Q: What does HSE06 give for Y_Zr in the TiN(001)/m-ZrO2(010)/TiN(001) stack with 5.5 excess O per nm² (2.9 Å from the electrode's outer plane at interface 1, at a site bonded to 7 O, 9.2×10¹³ per cm²) (remark: one site in one model)?
A: The Bader electrons gained by the electrode from the defect is -0.41 and the Bader effective charge of the Y atom (negative = electrons gained) is 2.27 e.

Q: What does r²SCAN give for Si_Hf in the TiN(001)/m-HfO2(010)/TiN(001) stack with 7.5 excess O per nm² (3.4 Å from the electrode's outer plane at interface 1, in the monoclinic HfO2, at a site bonded to 7 O, 9.4×10¹³ per cm²) (remark: one site in one model; the defect moves or rebonds away from this site)?
A: The Bader electrons gained by the electrode from the defect is 0.01, the minimum bond length at the Si atom (Si–O bond) is 1.71 Å and the Bader effective charge of the Si atom (negative = electrons gained) is 3.31 e.

Task: estimate the HSE06 result for substitutional La on the Hf site in the TaC(001)/m-HfO2(001)/TaC(001) metal–insulator–metal stack (2.6 Å from the electrode's outer plane at interface 1, at a site bonded to 1 C + 5 O, 7.5×10¹³ per cm²) (remark: one site in one model; includes another atom's leaving its site).
Answer: Bader electrons gained by the electrode from the defect -0.29 and Bader effective charge of the La atom (negative = electrons gained) 1.99 e

Task: estimate the GGA-PBEsol result for Ti-substituted Si site in an a-SiO2 stack with Ru(0001) electrodes on both sides and 1.1 more O per square nanometre (2.6 Å from the electrode's outer plane at interface 1, at a site bonded to 4 O, 10.5×10¹³ per cm²) (remark: one site in one model).
Answer: Bader electrons gained by the electrode from the defect 0.00 and Bader effective charge of the Ti atom (negative = electrons gained) 2.13 e